| Compound | Space group | Functional | Remark | Enthalpy of formation [eV/atom] | experiment |
|---|---|---|---|---|---|
| Ga3CuSr2 | #187 | DFT-r2SCAN | - | -0.4 | - |
| BiLaNa2S4 | #10 | DFT-HSE06 | - | -1.4 | - |
| tantalum monoarsenide | #109 | PBEsol+SOC | doubtful: it includes the strain energy of another functional's geometry | -0.6 | - |
| Al7NP6 | I-4m2 | PET-OMAD-S (machine-learned potential) | - | -0.6 | - |
| InCu2 | #227 | optB88-vdW | - | 0.0 | InCu2 (η, P63/mmc): formation enthalpy = -24 kJ/mol |
| BiMgCa | #139 | optB86b-vdW | - | -0.7 | - |
| PbHfO3 | R3m | LAK | - | -3.0 | - |
| Ba2SrW2O9 | R-3m | SOGGA11 | doubtful: it includes the strain energy of another functional's geometry | -2.3 | - |
| AgPtScMg | #216 | rSCAN | doubtful: it includes the strain energy of another functional's geometry | -0.7 | - |
| Sn6SSe3Te2 | #25 | MS2 | doubtful: it includes the strain energy of another functional's geometry | -0.3 | - |
| Pt4SiP | #166 | r2SCAN+SOC | - | -0.5 | - |
| Al6Rh4ReMn | #139 | PET-OMat-S (machine-learned potential) | - | -0.8 | - |
| Rh3CuTi4 | P4/mmm | MACE-MPA-0 (machine-learned potential) | - | -0.6 | - |
| SnPb3Se3S | #8 | r2SCAN+rVV10 | - | -0.6 | - |
| NiCoB2 | #31 | DFT-HSE06 | - | -0.2 | - |
| Zn2GaLa2Ge | #187 | PET-OMat-S (machine-learned potential) | - | -0.6 | - |